{"compound": "In3Ga4P5As2", "space_group": "Cm, monoclinic", "system": "neutral phosphorus vacancy (VP) (site 4 of 5), 42-atom cell", "method": "r²SCAN", "theoretical gap between filled and empty levels [eV]": 0.000}
{"compound": "Sc6Bi3Te2S", "space_group": "C2/m, monoclinic", "method": "TM", "remark": "doubtful: it includes the strain energy of another functional's geometry", "formation energy [eV per atom]": -1.05}
{"compound": "RhPd5", "space_group": "P4/mmm, tetragonal", "method": "PET-MAD-S 1.6 (machine-learned potential)", "volume [Å³ per atom]": 14.7}
{"compound": "Ta5BGe3", "space_group": "P6_3/mcm, hexagonal", "system": "neutral germanium vacancy (VGe), 36-atom cell, from the pure elements", "method": "GGA-PBEsol", "formation energy [eV]": 2.65}